DFT results

According to r2SCAN+rVV10, Bi2Pd2Pt7Te6 in Cm has a net magnetization of 0.0 μB/atom.

At the r2SCAN+rVV10 level, FI2Lu2N in P-4m2 shows a net magnetization of 0.0 μB/atom.

At the r2SCANh level, Na2Ba4V2O9(O2) in P-1 shows a net magnetization of 0.0 μB/atom.

According to r2SCAN+rVV10, ThTeS in Pnma has a net magnetization of 0.0 μB/atom.

According to r2SCAN, MgPd3 in P63/mmc (remark: the magnetic order is undecided) has a net magnetization of 0.1 μB/atom.

At the r2SCAN level, Al4Pr2Th in Immm (remark: 4f moments left out) shows a net magnetization of 0.2 μB/atom.

According to PBE, CNNb2 in R-3m has a net magnetization of 0.0 μB/atom.

At the r2SCAN level, Cs2ZrO3 (cesium metazirconate) in Cmcm shows a net magnetization of 0.0 μB/atom.

According to r2SCAN, MgNi4P2 in P42/mnm has a net magnetization of 0.0 μB/atom.

At the r2SCAN+rVV10 level, Cl2Mn2S in P-3m1 shows a net magnetization of 0.0 μB/atom.

According to PBE, BaTh3CN3 in Pm-3m has a net magnetization of 0.0 μB/atom.

According to r2SCAN, beta-bismuth(III) fluoride has a net magnetization of 0.0 μB/atom.

At the vdW-DF-cx level, zhangpeishanite (barium fluoride chloride) shows a net magnetization of 0.0 μB/atom.

At the r2SCAN level, HfTaN2 in R-3m shows a net magnetization of 0.0 μB/atom.

According to r2SCAN+rVV10, BaCaPt5Sr3 in Cmcm has a net magnetization of 0.0 μB/atom.

According to r2SCAN+rVV10, BO3Rh in R-3c has a net magnetization of 0.0 μB/atom.

At the r2SCAN+rVV10 level, FHfN in R-3m shows a net magnetization of 0.0 μB/atom.

According to rev-vdW-DF2, GePbS2 in P21/m has a net magnetization of 0.0 μB/atom.

At the r2SCAN level, Ba(OH)Br in Pnma shows a net magnetization of 0.0 μB/atom.

At the r2SCAN level, Rb2Re3Se6 in C2/c shows a net magnetization of 0.0 μB/atom.

According to r2SCAN, Fe4IrRe in Cmmm has a net magnetization of 0.0 μB/atom.

According to PBE, PbRh6Si4 in P-6m2 has a net magnetization of 0.0 μB/atom.

According to r2SCAN, CsF7In2 in Cmmm has a net magnetization of 0.0 μB/atom.

At the r2SCAN level, LaO2Rb in R-3m shows a net magnetization of 0.0 μB/atom.

At the r2SCAN level, Ba2O6VY in Fm-3m shows a net magnetization of 0.0 μB/atom.

According to r2SCAN, CoGe3Lu in Cmmm has a net magnetization of 0.0 μB/atom.

According to r2SCAN, BaLi2O2 in C2/m has a net magnetization of 0.0 μB/atom.

At the r2SCAN level, Cs2H4Mg in I4/mmm shows a net magnetization of 0.0 μB/atom.

According to r2SCAN, BiHf4Y in Cmcm (remark: the magnetic order is undecided) has a net magnetization of 0.1 μB/atom.

At the r2SCAN+rVV10 level, K2ThC6 in C2/c shows a net magnetization of 0.0 μB/atom.

At the r2SCAN level, O6UW in Fm-3m shows a net magnetization of 0.0 μB/atom.